Computed values

crystal; symmetry; case; functional; remark; result
rutile tin dioxide; -; (Nb_Sn + In_Sn) complex, charge +1, spin 1/2, about Cs symmetry, nucleus: Nb with 6 O at 1.90 to 2.05 Å, part of the defect, 5.02 Å from the atom with the most spin; PBEsol on HSE06 geometries; transition-metal guests' couplings missed their lab check; "A_iso(⁹³Nb) -1.12 MHz; anisotropic hyperfine constant b of ⁹³Nb (A∥ = a + 2b) 0.09 MHz"
monoclinic hafnium oxide; P21/c; (V_O + Nb_Hf) complex, charge -3, spin 1, on the O site with 3 Hf at a mean 2.08 Å, about C1 symmetry, nucleus: Nb with 4 O at 2.10 to 2.24 Å and 1 Hf at 2.78 Å, part of the defect and with the most spin; r²SCAN on HSE06 geometries; "transition-metal guests' couplings missed their lab check; the ground state is unsure; much of the isotropic part may be the PAW potential's error; the PAW potential put a test molecule's isotropic part far off; the orbital term is left out, and may be large; in a test radical the isotropic part was over 25% off the all-electron value"; A_iso(⁹³Nb) -5.26 MHz